compound	space group	system	functional	result
ordered Mg0.5Zn0.5Se	Pmc21	3:3 superlattice	PBEsol	average distance d_avg from Mg to the 4 nearest atoms 2.561 angstrom
Ca2SrMgSi2	P21/c	2:2 superlattice	PBE	average distance d_avg from Mg to the 4 nearest atoms 2.826 angstrom; average distance d_avg from Sr to the 4 nearest atoms 3.169 angstrom